Simulation summary

Crystal, Symmetry, Theory, E_form [eV atom⁻¹]
Na₂H₂OTe, Pm, SevenNet-0 (machine-learned potential), -0.8